Computed values

Within vdW-DF-cx, monoclinic Sn5O6 (P21/c, #14) (ε_[001] = +2.4%, uniaxial) is found to have a theoretical smallest direct gap of 1.769 eV.